Relaxed structures from a DFT study of a neutral N atom on C's site in clean diamond(001)-2×1

They can include metastable forms and reference structures, such as a clean host or a free molecule. Learned potentials proposed many of the starting structures, and made any amorphous part.

A slab (C223H16N, net moment 1 μB), relaxed in r2SCAN+rVV10 with the first 48 atoms held:
240
Lattice="10.0618 0 0 0 10.0618 0 0 0 25" pbc="T T F"
H 1.184 0 6
H 3.847 0 6
H 6.215 0 6
H 8.878 0 6
H 1.184 2.515 6
H 3.847 2.515 6
H 6.215 2.515 6
H 8.878 2.515 6
H 1.184 5.031 6
H 3.847 5.031 6
H 6.215 5.031 6
H 8.878 5.031 6
H 1.184 7.546 6
H 3.847 7.546 6
H 6.215 7.546 6
H 8.878 7.546 6
C 0.8 0 7.01
C 4.231 0 7.01
C 5.831 0 7.01
C 9.262 0 7.01
C 0.8 2.515 7.01
C 4.231 2.515 7.01
C 5.831 2.515 7.01
C 9.262 2.515 7.01
C 0.8 5.031 7.01
C 4.231 5.031 7.01
C 5.831 5.031 7.01
C 9.262 5.031 7.01
C 0.8 7.546 7.01
C 4.231 7.546 7.01
C 5.831 7.546 7.01
C 9.262 7.546 7.01
C 1.258 1.258 7.785
C 3.773 1.258 7.785
C 6.289 1.258 7.785
C 8.804 1.258 7.785
C 1.258 3.773 7.785
C 3.773 3.773 7.785
C 6.289 3.773 7.785
C 8.804 3.773 7.785
C 1.258 6.289 7.785
C 3.773 6.289 7.785
C 6.289 6.289 7.785
C 8.804 6.289 7.785
C 1.258 8.804 7.785
C 3.773 8.804 7.785
C 6.289 8.804 7.785
C 8.804 8.804 7.785
C 2.515 1.258 8.623
C 7.546 1.258 8.624
C 2.515 3.773 8.623
C 7.546 3.773 8.624
C 2.515 6.289 8.623
C 7.546 6.289 8.624
C 2.515 8.804 8.624
C 7.546 8.804 8.624
C 0 1.258 8.781
C 5.031 1.258 8.781
C 0 3.773 8.781
C 5.031 3.773 8.781
C 0 6.289 8.781
C 5.031 6.289 8.781
C 0 8.804 8.781
C 5.031 8.804 8.781
C 2.515 0 9.547
C 7.546 0 9.547
C 2.515 2.515 9.546
C 7.546 2.515 9.547
C 2.515 5.031 9.546
C 7.546 5.031 9.547
C 2.515 7.546 9.547
C 7.546 7.546 9.547
C 0 0 9.633
C 5.031 0 9.633
C 0 2.515 9.632
C 5.031 2.515 9.632
C 0 5.031 9.632
C 5.031 5.031 9.632
C 0 7.546 9.633
C 5.031 7.546 9.633
C 1.268 0 10.481
C 3.762 0 10.481
C 6.299 0 10.482
C 8.793 0 10.481
C 1.268 2.515 10.48
C 3.762 2.515 10.48
C 6.299 2.515 10.481
C 8.793 2.515 10.481
C 1.268 5.031 10.48
C 3.762 5.031 10.48
C 6.299 5.031 10.481
C 8.793 5.031 10.481
C 1.268 7.547 10.481
C 3.762 7.547 10.481
C 6.299 7.546 10.482
C 8.793 7.546 10.481
C 1.27 1.258 11.37
C 3.761 1.258 11.37
C 6.301 1.258 11.371
C 8.792 1.258 11.371
C 1.27 3.773 11.369
C 3.761 3.773 11.369
C 6.301 3.773 11.37
C 8.791 3.773 11.37
C 1.27 6.289 11.37
C 3.761 6.289 11.37
C 6.301 6.288 11.371
C 8.792 6.288 11.371
C 1.27 8.804 11.37
C 3.761 8.804 11.37
C 6.301 8.804 11.371
C 8.792 8.804 11.371
C 0.001 1.257 12.261
C 2.516 1.256 12.258
C 5.03 1.257 12.261
C 7.546 1.258 12.261
C 0 3.773 12.259
C 2.515 3.773 12.257
C 5.031 3.773 12.259
C 7.546 3.773 12.26
C 0.001 6.289 12.261
C 2.516 6.29 12.258
C 5.03 6.289 12.261
C 7.546 6.289 12.261
C 0 8.804 12.26
C 2.515 8.804 12.259
C 5.031 8.804 12.26
C 7.546 8.804 12.26
C 2.516 -0.001 13.142
C 7.546 0 13.143
C 2.515 2.515 13.139
C 7.546 2.516 13.143
C 2.515 5.031 13.139
C 7.546 5.031 13.143
C 2.516 7.547 13.142
C 7.546 7.546 13.143
C -0.001 0 13.156
C 5.032 0 13.157
C 5.033 2.517 13.156
C 10.059 2.517 13.156
C 5.033 5.029 13.156
C 10.059 5.029 13.156
C -0.001 7.546 13.156
C 5.032 7.546 13.156
C 1.279 -0.001 14.038
C 6.31 0 14.04
C 8.783 0 14.04
C 1.284 2.511 14.039
C 3.747 2.511 14.039
C 6.31 2.515 14.041
C 8.783 2.515 14.041
C 1.284 5.035 14.039
C 3.747 5.035 14.039
C 6.31 5.031 14.041
C 8.783 5.031 14.041
C 1.279 7.547 14.038
C 3.752 7.547 14.038
C 6.31 7.547 14.04
C 8.782 7.547 14.04
C 3.752 10.061 14.038
C 1.277 1.256 14.929
C 3.754 1.256 14.929
C 6.31 1.257 14.93
C 8.782 1.257 14.93
C 1.263 3.773 14.913
C 3.767 3.773 14.913
C 6.309 3.773 14.928
C 8.783 3.773 14.928
C 1.277 6.29 14.929
C 3.754 6.291 14.929
C 6.31 6.289 14.93
C 8.782 6.289 14.93
C 1.278 8.804 14.928
C 3.753 8.804 14.928
C 6.311 8.804 14.93
C 8.782 8.804 14.929
C 5.032 1.256 15.746
C 10.061 1.256 15.746
C 5.032 6.29 15.746
C 10.061 6.29 15.746
C -0.001 8.804 15.744
C 5.032 8.804 15.745
C 0.003 3.773 15.75
C 5.028 3.773 15.751
C 2.515 1.258 15.892
C 7.546 1.258 15.903
N 2.516 3.773 15.891
C 7.547 3.773 15.906
C 2.515 6.288 15.892
C 7.546 6.289 15.903
C 2.516 8.804 15.895
C 7.547 8.804 15.903
C 0.001 2.512 16.585
C 5.029 2.512 16.585
C 0.001 5.034 16.585
C 5.029 5.034 16.585
C 0.001 7.549 16.584
C 5.03 7.548 16.584
C 0.001 10.06 16.583
C 5.031 10.06 16.584
C 7.547 0.001 16.847
C 7.546 2.515 16.848
C 7.546 5.031 16.847
C 2.515 7.548 16.844
C 7.547 7.546 16.847
C 2.515 10.061 16.844
C 2.515 2.493 16.855
C 2.515 5.053 16.855
C 1.166 -0.001 17.638
C 3.865 0.001 17.638
C 6.193 0 17.644
C 8.901 0.001 17.643
C 1.161 2.521 17.636
C 3.869 2.519 17.636
C 6.191 2.517 17.644
C 8.902 2.515 17.645
C 1.161 5.026 17.636
C 3.869 5.027 17.636
C 6.191 5.03 17.644
C 8.902 5.031 17.645
C 1.166 7.548 17.639
C 3.865 7.546 17.638
C 6.193 7.546 17.644
C 8.901 7.546 17.643
C 0.704 1.256 18.328
C 4.324 1.256 18.332
C 5.717 1.259 18.327
C 9.377 1.258 18.329
C 0.708 3.773 18.34
C 4.323 3.773 18.337
C 5.715 3.773 18.331
C 9.377 3.773 18.33
C 0.703 6.291 18.328
C 4.325 6.291 18.332
C 5.717 6.288 18.326
C 9.376 6.288 18.329
C 0.7 8.804 18.328
C 4.333 8.804 18.323
C 5.722 8.804 18.329
C 9.373 8.804 18.325

A slab (C223H16N, net moment 1 μB), relaxed in r2SCAN+rVV10 with the first 48 atoms held:
240
Lattice="10.0618 0 0 0 10.0618 0 0 0 25" pbc="T T F"
H 1.184 0 6
H 3.847 0 6
H 6.215 0 6
H 8.878 0 6
H 1.184 2.515 6
H 3.847 2.515 6
H 6.215 2.515 6
H 8.878 2.515 6
H 1.184 5.031 6
H 3.847 5.031 6
H 6.215 5.031 6
H 8.878 5.031 6
H 1.184 7.546 6
H 3.847 7.546 6
H 6.215 7.546 6
H 8.878 7.546 6
C 0.8 0 7.01
C 4.231 0 7.01
C 5.831 0 7.01
C 9.262 0 7.01
C 0.8 2.515 7.01
C 4.231 2.515 7.01
C 5.831 2.515 7.01
C 9.262 2.515 7.01
C 0.8 5.031 7.01
C 4.231 5.031 7.01
C 5.831 5.031 7.01
C 9.262 5.031 7.01
C 0.8 7.546 7.01
C 4.231 7.546 7.01
C 5.831 7.546 7.01
C 9.262 7.546 7.01
C 1.258 1.258 7.785
C 3.773 1.258 7.785
C 6.289 1.258 7.785
C 8.804 1.258 7.785
C 1.258 3.773 7.785
C 3.773 3.773 7.785
C 6.289 3.773 7.785
C 8.804 3.773 7.785
C 1.258 6.289 7.785
C 3.773 6.289 7.785
C 6.289 6.289 7.785
C 8.804 6.289 7.785
C 1.258 8.804 7.785
C 3.773 8.804 7.785
C 6.289 8.804 7.785
C 8.804 8.804 7.785
C 2.515 1.258 8.624
C 7.546 1.258 8.624
C 2.515 3.773 8.623
C 7.546 3.773 8.624
C 2.515 6.289 8.624
C 7.546 6.289 8.624
C 2.515 8.804 8.624
C 7.546 8.804 8.624
C 0 1.258 8.781
C 5.031 1.258 8.781
C 0 3.773 8.781
C 5.031 3.773 8.781
C 0 6.289 8.781
C 5.031 6.289 8.781
C 0 8.804 8.782
C 5.031 8.804 8.781
C 2.515 0 9.547
C 7.546 0 9.547
C 2.515 2.516 9.546
C 7.546 2.516 9.546
C 2.515 5.031 9.546
C 7.546 5.031 9.546
C 2.515 7.546 9.547
C 7.546 7.546 9.547
C 0 0.001 9.633
C 5.031 0 9.633
C 0 2.516 9.633
C 5.031 2.516 9.632
C 0 5.031 9.633
C 5.031 5.031 9.632
C 0 7.546 9.633
C 5.031 7.546 9.633
C 1.269 0 10.481
C 3.762 0 10.481
C 6.3 0 10.481
C 8.793 0 10.481
C 1.269 2.516 10.481
C 3.762 2.515 10.48
C 6.3 2.515 10.48
C 8.793 2.516 10.481
C 1.269 5.031 10.481
C 3.762 5.031 10.48
C 6.3 5.031 10.48
C 8.793 5.031 10.481
C 1.269 7.546 10.481
C 3.762 7.546 10.481
C 6.3 7.546 10.481
C 8.793 7.546 10.481
C 1.27 1.259 11.371
C 3.761 1.258 11.37
C 6.301 1.258 11.37
C 8.791 1.259 11.371
C 1.27 3.773 11.37
C 3.761 3.773 11.369
C 6.301 3.773 11.369
C 8.792 3.773 11.37
C 1.27 6.287 11.371
C 3.761 6.288 11.37
C 6.301 6.288 11.37
C 8.791 6.287 11.371
C 1.27 8.804 11.37
C 3.761 8.804 11.37
C 6.301 8.804 11.37
C 8.792 8.804 11.37
C 0 1.258 12.26
C 2.517 1.258 12.261
C 5.031 1.257 12.259
C 7.545 1.258 12.261
C 0 3.773 12.259
C 2.516 3.773 12.26
C 5.031 3.773 12.258
C 7.546 3.773 12.26
C 0 6.288 12.26
C 2.517 6.288 12.261
C 5.031 6.29 12.259
C 7.545 6.288 12.261
C 0 8.804 12.259
C 2.515 8.804 12.259
C 5.031 8.804 12.258
C 7.546 8.804 12.259
C 2.515 0 13.142
C 7.547 0 13.142
C 2.515 2.519 13.145
C 7.547 2.519 13.145
C 2.515 5.028 13.145
C 7.547 5.028 13.145
C 2.515 7.546 13.142
C 7.547 7.546 13.142
C 0 0 13.155
C 5.031 0 13.154
C 0 2.516 13.155
C 5.031 2.516 13.154
C 0 5.03 13.155
C 5.031 5.03 13.154
C 0 7.546 13.155
C 5.031 7.547 13.154
C 1.278 0 14.038
C 3.752 -0.001 14.037
C 6.31 -0.001 14.037
C 8.784 0 14.038
C 1.278 2.515 14.04
C 3.758 2.513 14.042
C 6.304 2.513 14.043
C 8.784 2.515 14.04
C 1.278 5.031 14.04
C 3.758 5.033 14.042
C 6.304 5.033 14.042
C 8.784 5.031 14.04
C 1.278 7.546 14.038
C 3.752 7.547 14.037
C 6.31 7.547 14.037
C 8.784 7.546 14.038
C 1.279 1.258 14.928
C 3.751 1.256 14.929
C 6.31 1.256 14.929
C 8.783 1.258 14.928
C 1.28 3.773 14.926
C 3.749 3.773 14.929
C 6.313 3.773 14.929
C 8.781 3.773 14.926
C 1.278 6.289 14.928
C 3.751 6.29 14.929
C 6.31 6.29 14.929
C 8.783 6.289 14.928
C 1.279 8.804 14.927
C 3.752 8.804 14.925
C 6.31 8.804 14.925
C 8.783 8.804 14.927
C 0 1.258 15.746
C 5.031 1.258 15.741
C 0 3.773 15.748
N 5.031 3.773 15.743
C 0 6.289 15.746
C 5.031 6.289 15.74
C 0 8.804 15.745
C 5.031 8.804 15.738
C 2.515 1.257 15.898
C 7.547 1.257 15.898
C 2.519 3.773 15.908
C 7.543 3.773 15.908
C 2.515 6.289 15.898
C 7.547 6.289 15.898
C 2.515 8.804 15.896
C 7.547 8.804 15.896
C 0 0 16.583
C 0 2.515 16.585
C 5.031 2.49 16.615
C 0 5.031 16.585
C 5.031 5.056 16.615
C 0 7.547 16.583
C 5.031 7.551 16.58
C 5.031 10.057 16.58
C 2.518 -0.001 16.838
C 7.543 -0.001 16.838
C 2.519 2.514 16.842
C 7.543 2.515 16.842
C 2.519 5.032 16.842
C 7.543 5.032 16.842
C 2.518 7.547 16.838
C 7.543 7.547 16.838
C 1.17 0 17.639
C 3.869 0 17.631
C 6.193 0 17.631
C 8.892 0 17.64
C 1.169 2.516 17.642
C 3.865 2.527 17.641
C 6.196 2.528 17.641
C 8.893 2.516 17.642
C 1.169 5.03 17.642
C 3.866 5.019 17.641
C 6.196 5.019 17.641
C 8.893 5.03 17.642
C 1.17 7.547 17.639
C 3.869 7.546 17.631
C 6.193 7.546 17.631
C 8.892 7.547 17.64
C 0.699 1.257 18.324
C 4.333 1.26 18.316
C 5.729 1.26 18.315
C 9.363 1.257 18.324
C 0.699 3.773 18.326
C 9.363 3.773 18.326
C 0.699 6.289 18.324
C 4.333 6.287 18.315
C 5.728 6.287 18.315
C 9.363 6.289 18.324
C 0.699 8.804 18.324
C 4.336 8.804 18.323
C 5.726 8.804 18.323
C 9.363 8.804 18.324
C 4.317 3.773 18.364
C 5.744 3.773 18.365

A slab (C223H16N, net moment 1 μB), relaxed in r2SCAN+rVV10 with the first 48 atoms held:
240
Lattice="10.0618 0 0 0 10.0618 0 0 0 25" pbc="T T F"
H 1.184 0 6
H 3.847 0 6
H 6.215 0 6
H 8.878 0 6
H 1.184 2.515 6
H 3.847 2.515 6
H 6.215 2.515 6
H 8.878 2.515 6
H 1.184 5.031 6
H 3.847 5.031 6
H 6.215 5.031 6
H 8.878 5.031 6
H 1.184 7.546 6
H 3.847 7.546 6
H 6.215 7.546 6
H 8.878 7.546 6
C 0.8 0 7.01
C 4.231 0 7.01
C 5.831 0 7.01
C 9.262 0 7.01
C 0.8 2.515 7.01
C 4.231 2.515 7.01
C 5.831 2.515 7.01
C 9.262 2.515 7.01
C 0.8 5.031 7.01
C 4.231 5.031 7.01
C 5.831 5.031 7.01
C 9.262 5.031 7.01
C 0.8 7.546 7.01
C 4.231 7.546 7.01
C 5.831 7.546 7.01
C 9.262 7.546 7.01
C 1.258 1.258 7.785
C 3.773 1.258 7.785
C 6.289 1.258 7.785
C 8.804 1.258 7.785
C 1.258 3.773 7.785
C 3.773 3.773 7.785
C 6.289 3.773 7.785
C 8.804 3.773 7.785
C 1.258 6.289 7.785
C 3.773 6.289 7.785
C 6.289 6.289 7.785
C 8.804 6.289 7.785
C 1.258 8.804 7.785
C 3.773 8.804 7.785
C 6.289 8.804 7.785
C 8.804 8.804 7.785
C 2.515 1.258 8.623
C 7.546 1.258 8.624
C 2.515 3.773 8.623
C 7.546 3.773 8.624
C 2.515 6.289 8.624
C 7.546 6.289 8.624
C 2.515 8.804 8.624
C 7.546 8.804 8.624
C 0 1.258 8.781
C 5.031 1.257 8.781
C 0 3.773 8.781
C 5.031 3.773 8.781
C 0.001 6.289 8.782
C 5.031 6.289 8.781
C 0.001 8.804 8.782
C 5.031 8.804 8.781
C 2.515 0 9.547
C 7.546 0.001 9.547
C 2.515 2.515 9.546
C 7.547 2.515 9.546
C 2.515 5.031 9.547
C 7.546 5.03 9.547
C 2.515 7.546 9.547
C 7.546 7.546 9.547
C 0 0.001 9.633
C 5.031 0 9.633
C 0 2.515 9.632
C 5.031 2.515 9.632
C 0 5.03 9.633
C 5.031 5.031 9.633
C 0 7.546 9.633
C 5.031 7.546 9.633
C 1.27 0 10.482
C 6.298 0 10.482
C 8.793 0 10.481
C 1.269 2.515 10.481
C 3.762 2.515 10.479
C 6.299 2.515 10.48
C 8.793 2.515 10.481
C 1.27 5.031 10.482
C 3.762 5.032 10.48
C 6.298 5.031 10.482
C 8.793 5.031 10.481
C 1.269 7.546 10.481
C 3.762 7.546 10.48
C 6.299 7.546 10.481
C 8.793 7.546 10.481
C 3.762 10.06 10.48
C 1.269 1.26 11.371
C 3.761 1.258 11.367
C 6.303 1.26 11.371
C 8.792 1.258 11.369
C 1.269 3.77 11.371
C 3.761 3.773 11.367
C 6.303 3.771 11.371
C 8.792 3.773 11.369
C 1.27 6.289 11.37
C 3.761 6.289 11.37
C 6.301 6.289 11.37
C 8.792 6.289 11.37
C 1.27 8.804 11.37
C 3.761 8.804 11.37
C 6.301 8.804 11.37
C 8.792 8.804 11.37
C 0 1.257 12.26
C 2.521 1.254 12.262
C 5.025 1.254 12.261
C 7.547 1.257 12.261
C 0 3.774 12.26
C 2.521 3.777 12.262
C 5.025 3.777 12.261
C 7.547 3.774 12.261
C 0 6.289 12.26
C 2.515 6.29 12.259
C 5.031 6.29 12.259
C 7.546 6.289 12.26
C 0 8.804 12.26
C 2.515 8.803 12.259
C 5.031 8.803 12.259
C 7.547 8.804 12.26
C 7.547 -0.001 13.143
C 2.507 2.515 13.137
C 5.044 2.515 13.146
C 7.546 2.515 13.14
C 2.514 5.033 13.143
C 7.547 5.032 13.143
C 2.515 7.546 13.143
C 7.546 7.546 13.143
C 2.514 10.06 13.143
C -0.001 -0.001 13.156
C 0 2.515 13.153
C -0.001 5.032 13.156
C 5.033 5.033 13.156
C -0.001 7.546 13.156
C 5.031 7.546 13.157
C 5.033 10.06 13.156
C 3.752 0.001 14.033
C 8.783 0 14.04
C 1.28 2.515 14.046
N 3.75 2.516 14.035
C 6.308 2.515 14.047
C 8.783 2.515 14.042
C 1.277 5.032 14.04
C 3.752 5.03 14.033
C 6.311 5.032 14.04
C 8.783 5.031 14.04
C 1.278 7.546 14.039
C 3.752 7.546 14.037
C 6.31 7.546 14.04
C 8.783 7.546 14.04
C 1.277 10.06 14.04
C 6.311 10.06 14.04
C 3.755 1.242 14.941
C 1.277 1.256 14.929
C 6.31 1.255 14.93
C 8.782 1.257 14.929
C 1.277 3.775 14.929
C 3.755 3.789 14.941
C 6.31 3.776 14.93
C 8.782 3.774 14.929
C 1.278 6.29 14.929
C 3.752 6.289 14.932
C 6.309 6.289 14.93
C 8.782 6.289 14.929
C 1.278 8.803 14.929
C 3.752 8.804 14.932
C 6.309 8.803 14.93
C 8.782 8.804 14.929
C 5.032 1.263 15.745
C 10.061 1.258 15.746
C 5.032 3.768 15.745
C 10.06 3.773 15.746
C -0.001 6.289 15.745
C 5.03 6.289 15.746
C -0.001 8.804 15.745
C 5.03 8.804 15.746
C 2.512 1.263 15.899
C 7.546 1.258 15.902
C 2.512 3.768 15.899
C 7.546 3.773 15.901
C 2.515 6.289 15.899
C 7.546 6.289 15.9
C 2.515 8.804 15.899
C 7.546 8.804 15.9
C 0 -0.001 16.584
C -0.001 2.516 16.586
C 5.028 2.515 16.592
C 0 5.032 16.584
C 5.026 5.035 16.588
C 0 7.546 16.585
C 5.03 7.546 16.587
C 5.026 10.058 16.588
C 7.542 0 16.842
C 2.519 2.515 16.845
C 7.542 2.516 16.843
C 2.521 5.033 16.842
C 7.542 5.031 16.842
C 2.519 7.546 16.843
C 7.543 7.546 16.842
C 2.521 10.06 16.842
C 1.167 0.002 17.638
C 3.87 0 17.64
C 6.191 0.001 17.638
C 8.894 -0.001 17.64
C 1.165 2.515 17.64
C 3.87 2.516 17.642
C 6.191 2.515 17.641
C 8.894 2.516 17.641
C 1.167 5.03 17.638
C 3.87 5.03 17.64
C 6.191 5.03 17.638
C 8.894 5.03 17.64
C 1.168 7.546 17.639
C 3.87 7.546 17.64
C 6.192 7.546 17.639
C 8.895 7.547 17.64
C 0.699 1.258 18.328
C 4.331 1.257 18.336
C 5.728 1.258 18.334
C 9.367 1.258 18.323
C 0.697 3.773 18.324
C 4.331 3.774 18.338
C 5.728 3.773 18.333
C 9.365 3.773 18.327
C 0.7 6.288 18.326
C 4.333 6.289 18.332
C 5.728 6.288 18.331
C 9.367 6.288 18.323
C 0.698 8.804 18.323
C 4.333 8.804 18.333
C 5.728 8.805 18.33
C 9.365 8.804 18.326

A slab (C223H16N, net moment 1 μB), relaxed in r2SCAN+rVV10 with the first 48 atoms held:
240
Lattice="10.0618 0 0 0 10.0618 0 0 0 25" pbc="T T F"
H 1.184 0 6
H 3.847 0 6
H 6.215 0 6
H 8.878 0 6
H 1.184 2.515 6
H 3.847 2.515 6
H 6.215 2.515 6
H 8.878 2.515 6
H 1.184 5.031 6
H 3.847 5.031 6
H 6.215 5.031 6
H 8.878 5.031 6
H 1.184 7.546 6
H 3.847 7.546 6
H 6.215 7.546 6
H 8.878 7.546 6
C 0.8 0 7.01
C 4.231 0 7.01
C 5.831 0 7.01
C 9.262 0 7.01
C 0.8 2.515 7.01
C 4.231 2.515 7.01
C 5.831 2.515 7.01
C 9.262 2.515 7.01
C 0.8 5.031 7.01
C 4.231 5.031 7.01
C 5.831 5.031 7.01
C 9.262 5.031 7.01
C 0.8 7.546 7.01
C 4.231 7.546 7.01
C 5.831 7.546 7.01
C 9.262 7.546 7.01
C 1.258 1.258 7.785
C 3.773 1.258 7.785
C 6.289 1.258 7.785
C 8.804 1.258 7.785
C 1.258 3.773 7.785
C 3.773 3.773 7.785
C 6.289 3.773 7.785
C 8.804 3.773 7.785
C 1.258 6.289 7.785
C 3.773 6.289 7.785
C 6.289 6.289 7.785
C 8.804 6.289 7.785
C 1.258 8.804 7.785
C 3.773 8.804 7.785
C 6.289 8.804 7.785
C 8.804 8.804 7.785
C 2.517 1.256 8.624
C 7.546 1.257 8.624
C 2.515 3.773 8.622
C 7.547 3.773 8.623
C 2.517 6.291 8.624
C 7.546 6.289 8.624
C 2.515 8.804 8.623
C 7.547 8.804 8.623
C 0 1.257 8.782
C 5.027 1.256 8.782
C 0 3.773 8.781
C 5.03 3.773 8.779
C 0 6.289 8.782
C 5.027 6.291 8.782
C 0 8.804 8.782
C 5.031 8.804 8.781
C 2.515 -0.001 9.547
C 7.547 0 9.547
C 2.511 2.52 9.548
C 7.547 2.515 9.546
C 2.511 5.026 9.548
C 7.547 5.031 9.546
C 2.515 7.547 9.547
C 7.547 7.547 9.547
C 0 0 9.633
C 5.031 -0.001 9.633
C 5.034 2.521 9.635
C 10.061 2.515 9.632
C 5.034 5.026 9.635
C 10.061 5.031 9.632
C 0 7.547 9.633
C 5.031 7.547 9.633
C 1.268 -0.001 10.481
C 3.762 0 10.478
C 6.3 -0.001 10.481
C 8.793 0 10.481
C 1.267 2.513 10.482
C 3.763 2.503 10.472
C 6.302 2.513 10.481
C 8.793 2.515 10.482
C 1.267 5.033 10.482
C 3.763 5.043 10.472
C 6.302 5.033 10.481
C 8.793 5.032 10.482
C 1.268 7.547 10.481
C 3.762 7.546 10.478
C 6.3 7.547 10.481
C 8.793 7.547 10.481
C 1.269 1.256 11.371
C 3.761 1.259 11.377
C 6.303 1.256 11.371
C 8.792 1.257 11.37
C 1.272 3.773 11.364
N 3.759 3.773 11.368
C 6.3 3.773 11.364
C 8.792 3.773 11.368
C 1.269 6.29 11.371
C 3.761 6.287 11.377
C 6.303 6.29 11.371
C 8.792 6.289 11.37
C 1.27 8.804 11.371
C 3.761 8.804 11.373
C 6.301 8.804 11.371
C 8.792 8.804 11.371
C -0.001 1.257 12.261
C 2.514 1.256 12.26
C 5.033 1.256 12.26
C 7.547 1.257 12.261
C 0 3.773 12.264
C 2.503 3.773 12.269
C 5.048 3.773 12.273
C 7.547 3.773 12.264
C -0.001 6.289 12.261
C 2.514 6.29 12.26
C 5.033 6.29 12.26
C 7.547 6.289 12.261
C 0 8.804 12.261
C 2.515 8.804 12.26
C 5.032 8.804 12.26
C 7.547 8.804 12.261
C 7.547 0 13.144
C 2.521 2.512 13.142
C 7.547 2.515 13.143
C 2.521 5.034 13.142
C 7.547 5.031 13.143
C 2.516 7.548 13.145
C 7.547 7.547 13.144
C 2.516 10.061 13.145
C 0 0 13.157
C 0 2.515 13.156
C 5.026 2.512 13.156
C 0 5.031 13.156
C 5.026 5.035 13.156
C 0 7.547 13.157
C 5.031 7.548 13.158
C 5.031 10.061 13.158
C 1.279 0 14.04
C 3.753 0 14.041
C 6.31 0 14.04
C 8.784 0 14.04
C 1.277 2.518 14.04
C 3.753 2.516 14.043
C 6.312 2.518 14.04
C 8.784 2.516 14.041
C 1.277 5.028 14.04
C 3.753 5.03 14.043
C 6.312 5.028 14.04
C 8.784 5.031 14.041
C 1.279 7.546 14.04
C 3.753 7.547 14.041
C 6.31 7.546 14.04
C 8.784 7.546 14.04
C 1.28 1.258 14.928
C 3.752 1.256 14.931
C 6.309 1.258 14.929
C 8.784 1.258 14.929
C 1.279 3.773 14.93
C 3.752 3.773 14.932
C 6.31 3.773 14.931
C 8.784 3.773 14.93
C 1.28 6.289 14.928
C 3.752 6.29 14.931
C 6.309 6.289 14.929
C 8.784 6.289 14.929
C 1.279 8.804 14.929
C 3.752 8.804 14.931
C 6.31 8.804 14.93
C 8.784 8.804 14.929
C 0.001 1.259 15.745
C 5.032 1.258 15.746
C 0 3.773 15.746
C 5.032 3.773 15.747
C 0.001 6.288 15.745
C 5.032 6.288 15.746
C 0.001 8.804 15.745
C 5.031 8.804 15.746
C 2.515 1.258 15.901
C 7.548 1.259 15.9
C 2.515 3.773 15.902
C 7.548 3.773 15.901
C 2.515 6.288 15.901
C 7.548 6.288 15.9
C 2.515 8.804 15.901
C 7.547 8.804 15.9
C 0.001 0 16.585
C 5.031 0 16.586
C 0.001 2.515 16.586
C 5.031 2.515 16.586
C 0.001 5.031 16.586
C 5.031 5.031 16.586
C 0.001 7.546 16.585
C 5.031 7.547 16.586
C 2.513 0 16.843
C 7.549 0 16.842
C 2.513 2.515 16.844
C 7.55 2.515 16.843
C 2.513 5.031 16.844
C 7.55 5.031 16.843
C 2.513 7.547 16.843
C 7.549 7.546 16.842
C 1.162 0 17.64
C 3.864 -0.001 17.641
C 6.199 0.001 17.64
C 8.901 0 17.639
C 1.162 2.515 17.641
C 3.865 2.516 17.641
C 6.199 2.515 17.641
C 8.901 2.516 17.641
C 1.162 5.031 17.641
C 3.865 5.03 17.641
C 6.199 5.032 17.641
C 8.901 5.031 17.641
C 1.162 7.546 17.64
C 3.864 7.547 17.641
C 6.199 7.546 17.64
C 8.901 7.546 17.639
C 0.696 1.258 18.331
C 4.335 1.258 18.325
C 5.729 1.258 18.328
C 9.367 1.258 18.33
C 0.696 3.773 18.331
C 4.334 3.773 18.328
C 5.728 3.773 18.325
C 9.367 3.773 18.332
C 0.696 6.289 18.331
C 4.335 6.289 18.325
C 5.729 6.289 18.328
C 9.367 6.289 18.33
C 0.695 8.804 18.329
C 4.334 8.804 18.327
C 5.728 8.804 18.324
C 9.367 8.804 18.329
